ZrNi5Al4 [P4/mmm, No. 123], neutral nickel vacancy (V_Ni) (site 3 of 3), pure-element reservoirs, 40-atom supercell | PET-OMat-S (machine-learned potential) | formation energy 1.28 eV
MgHfNiZn [F-43m], In substituting for Mg, 1 in 8 | PBEsol | density of states within about 0.4 eV of the Fermi level 0.481 states/eV per atom
Al3PAs2(010) surface [Imm2, No. 44], thickness t = 11.9 Å | WC | surface energy 0.85 J/m2
Al4B4N7P [Pm, No. 6], substitutional silicon on the boron site (Si_B) (site 3 of 4), x_Si = 12.5% | HSE06 (remark: doubtful: the k-mesh, or the interpolation on it, may be too coarse) | density of states within about 0.4 eV of the Fermi level 0.011 states/eV per atom
TiAl2 [Cmmm, No. 65], substitutional ruthenium on the aluminum site (Ru_Al) (site 1 of 3), x_Ru = 12.5% | optB88-vdW | density of states within about 0.4 eV of the Fermi level 0.724 states/eV per atom
Ti2Ta2Zn [Fmmm], (010) surface, 8.7 Å film | HSE06 | work function 4.48 eV
MgFeAlO4 [Imma, No. 74] | PBEsol+SOC | largest spin moment on one atom 3.914 μB | largest orbital moment on one atom, in size 0.018 μB
Ti3Ir2Ge3 [P-62m, No. 189] | r2SCAN+SOC | calculated band gap 0.00 eV